Computed values

A Mg-for-Hf substitution neighboring a N-for-O substitution in monoclinic HfO2 (space group P21/c) (charge 0, spin 1/2, on the O site with 3 Hf at a mean 2.08 Å, about C1 symmetry, nucleus: Hf with 6 O at 2.09 to 2.19 Å and 1 N at 2.21 Å, 2.21 Å from the atom with the most spin) was studied in PBEsol on HSE06 geometries (remark: the isotropic part lacks core polarization), where its Hf-177 isotropic HFCC equals -20.1 MHz and its ¹⁷⁷Hf anisotropic hyperfine parameter b (A∥ = a + 2b) equals -0.65 MHz.